{"formula": "HfSiO4 with an amorphous structure", "case": "reaction Si-O + HBr → Si-Br + H-O of one molecule with one Si-O bond, at one 1.6 Å bond picked for a low transition state and for a low product, with the attacked Si bonded to 4 O, and the leaving O to 2 Si at an angle of 130° to the bond", "xc": "r2SCAN+rVV10", "remark": "not checked against measurements; a learned potential made the glass; other bonds change too; the search is unsure in glasses with a metal", "energy of the molecule beside the bond before it reacts (relative to the free gas and the empty glass) [eV]": 0.28}
{"formula": "α-cristobalite SiO2(101) with 4.9 single silanols per nm²", "case": "band of the antisymmetric C-H stretch of CH3 bonded to Si (4 modes per cell) at the reacting site after the step O-H* + SiMe3(NC4H8) → O-SiMe2(NC4H8)* + CH4, 1.6 nm² cell", "xc": "rev-vdW-DF2", "remark": "not checked against measurements; the product may have lower forms", "infrared intensity (per cell, field normal to the surface) [km/mol]": 7.7}